Calculated properties

When VPtS2Se2 (P2/m) is calculated with PET-OMat-S (machine-learned potential) (remark: doubtful: it includes the strain energy of another functional's geometry), the E$_f$ is -0.46 eV per atom. When SnHg$_4$SeTe$_4$ (R3m) is calculated with DFT (LDA), the E$_f$ is -0.15 eV per atom. We ran DFT (LDA) on ordered AlSe$_{0.5}$S$_{0.5}$ (P-6m2) and found that its E$_f$ is -0.81 eV per atom. When ScH$_2$F (P4/mmm) is calculated with DFT (PBEsol), the E$_f$ is -1.42 eV per atom.